Simulation summary

crystal & space group & case & theory & result \\
\hline
PdNiSi & P3m1 & (11-20) surface, 4.0 Å film & DFT (PBEsol) & mean distance to the nearest neighbour 2.323 Å; distance between the film's outermost nuclei 2.828 Å; shortest distance between two atoms 2.259 Å \\
Ba2SnPbO6 & - & film with its surfaces parallel to the (100) planes, thickness t ≈ 9 Å & r2SCAN meta-GGA & ionization potential 6.1 eV \\
Rh & - & (110) film, about 13 Å thick, with Ag for the outermost Rh & DFT (PBEsol) & density of states within about 0.2 eV of the Fermi level 1.136 states/eV per atom \\
CrCl3 & P3212 & sheet, 2 layers & DFT-LDA & largest spin moment on one atom 2.935 μB \\